DFT results

| Crystal | Space group | Theory | Mean C Bader volume [Å^3] | Mean H Bader volume [Å^3] | Mean O Bader volume [Å^3] | Mean N Bader volume [Å^3] | Mean S Bader volume [Å^3] | Mean Cl Bader volume [Å^3] |
|---|---|---|---|---|---|---|---|---|
| C13H12ClN3O3S | P-1, #2 | r2SCAN+rVV10 | 9.9 | 5.5 | 17.5 | 14.2 | 5.7 | 31.2 |